Computed values

Q: What does PBE+D3(BJ) give for the ZnCdSeTe(11$\bar{2}$0) surface (space group P3m1, no. 156) (t$_{film}$ = 4.4 Å)?
A: The E$_{vac}$ − E$_{CBM}$ is 3.41 eV.

Task: estimate the PBE result for tungsten-site molybdenum (Mo$_{\mathrm{W}}$) in WNb$_{3}$ (space group Fm$\bar{3}$m, no. 225) (site fraction 1/8).
Answer: lattice parameter a 6.539 Å, average distance from the dopant site to its 8 nearest neighbors 2.825 Å and lattice volume change on a per-atom basis -0.062 %

Q: What does PBE give for tin-site bismuth (Bi$_{\mathrm{Sn}}$) (6-fold site) in Sn$_{2}$Co$_{3}$S$_{2}$ (space group R$\bar{3}$m, no. 166) (site fraction 1/8)?
A: The lattice parameter a is 5.419 Å, the length of lattice vector c is 13.21 Å, the average distance from the dopant site to its 6 nearest neighbors is 2.739 Å and the lattice volume change on a per-atom basis is 1.472 %.

Task: estimate the HSE06@PBE result for the GaP(110) surface (t$_{film}$ = 11.7 Å).
Answer: calculated direct band gap 2.539 eV
Experimentally, bulk GaP (F-43m) has a smallest direct gap of 2.9 eV (300 K).

Q: What does PBEsol give for the InLiAsCl(11$\bar{2}$0) surface (space group R3m, no. 160) (t$_{film}$ = 4.2 Å)?
A: The average nearest-neighbor distance is 2.415 Å, the distance between the top and bottom atomic planes of the slab is 3.096 Å and the separation of the closest pair of atoms is 2.326 Å.

Task: estimate the PET-OMAD-S (machine-learned potential) result for a neutral vacancy on the selenium sublattice (V$_{\mathrm{Se}}$) (site 2 of 4) in SnPb$_{2}$Se$_{3}$ (space group P2/m, no. 10) (24-atom supercell, referenced to the pure elements).
Answer: formation energy E$_{f}$ 2.03 eV

Q: What does PET-MAD-S 1.6 (machine-learned potential) give for titanium-site tin (Sn$_{\mathrm{Ti}}$) in TiN (site fraction 1/16)?
A: The energy of substitution is 6.06 eV.

Task: estimate the AM05 result for ordered Ga$_{0.25}$Al$_{0.75}$N (space group Cm, no. 8) (remark: doubtful: it includes the strain energy of another functional's geometry).
Answer: formation energy from the elements -1.28 eV atom⁻¹